wurtzite GaN (P63mc, no. 186), hydrogen interstitial next to a lithium substitutional on gallium, charge +1, spin 1, about Cs symmetry, nucleus: Ga with 4 N at 1.93 to 1.95 Å, 1.95 Å from the atom with the most spin, mean of 2 alike, the lower in isotropic coupling's size of 2 such | DFT-HSE06 | ⁶⁹Ga quadrupole coupling constant: 14.1 MHz | ηQ: 0.38 | ∫(ρ↑ − ρ↓) dV over the atom's Voronoi cell: -0.008 electrons | local s-channel spin population (PAW-sphere projection): -0.006 electrons | p-orbital spin population in the atom's PAW sphere: -0.012 electrons | atomic d spin population ρd (PAW sphere): 0.009 electrons